Computed values

HgZn₃SSe₃ in Cm, monoclinic / DFT-PBEsol / lowest optical phonon at the zone centre (negative if imaginary): 28.40 cm⁻¹
Fr₃As in P6₃/mmc, hexagonal / PET-MAD-S 1.6 (machine-learned potential) / lowest optical phonon at the zone centre (negative if imaginary): 22.15 cm⁻¹
HgSn₃SbAs in P2₁/m, monoclinic / DFT-PBEsol / lowest optical phonon at the zone centre (negative if imaginary): 18.17 cm⁻¹
Ca₃Pd₂Ga₃Ge in P-62m, hexagonal / DFT-PBEsol / lowest optical phonon at the zone centre (negative if imaginary): 84.43 cm⁻¹
Ti₆Co₇ in R-3m, rhombohedral / MEAM (force field) / lowest optical phonon at the zone centre (negative if imaginary): 102.4 cm⁻¹
RuNi₃Cu₂ in P3m1, trigonal / PET-OMat-S (machine-learned potential) / lowest optical phonon at the zone centre (negative if imaginary): 63.94 cm⁻¹
Ni₄Cu₅ in I4/mmm, tetragonal / DFT-PBEsol / lowest optical phonon at the zone centre (negative if imaginary): 164.9 cm⁻¹
KLi2AsBr6 in R-3 / DFT-PBEsol / lowest optical phonon at the zone centre (negative if imaginary): 57.11 cm⁻¹
MgV₄GaC₂ in P-6m2, hexagonal / DFT-PBEsol / lowest optical phonon at the zone centre (negative if imaginary): 91.51 cm⁻¹
HfPtPdCu in I-4m2, tetragonal / DFT-PBEsol / lowest optical phonon at the zone centre (negative if imaginary): 126.1 cm⁻¹
Pd₅Al₂ in C2/c, monoclinic / DFT-PBEsol / lowest optical phonon at the zone centre (negative if imaginary): 62.34 cm⁻¹
Ba₂P in Fd-3m, cubic / DFT-PBEsol / lowest optical phonon at the zone centre (negative if imaginary): 40.02 cm⁻¹
FeAl₅ in Pmma, orthorhombic / MACE-MPA-0 (machine-learned potential) / lowest optical phonon at the zone centre (negative if imaginary): 87.57 cm⁻¹
HfPt₈ in I4/mmm, tetragonal / DFT-PBEsol / lowest optical phonon at the zone centre (negative if imaginary): 94.98 cm⁻¹
SrCuIn3 in I4mm / DFT-PBEsol / lowest optical phonon at the zone centre (negative if imaginary): 65.17 cm⁻¹
Pt₅Al in P4/mmm, tetragonal / DFT-PBEsol / lowest optical phonon at the zone centre (negative if imaginary): 52.45 cm⁻¹